c-BN, complex formed by the H interstitial and a B vacancy (H_i–V_B), charge state -2, C_3v symmetry | PBEsol at r2SCAN's lattice | H-N bond distance at the defect site: 1.079 angstrom | H···A distance (A = nearest acceptor faced by the defect H, here N): 1.926 angstrom